GW (G0W0 from HSE06) run on trigonal CsGaPH (No. 156) finished: calculated E_g = 2.8 eV
HSE06+D3 run on SrCaI4 (P2/m), +1% biaxial strain in the (100) plane finished: lowest zone-center optical phonon frequency (negative if imaginary) = 33.97 cm⁻¹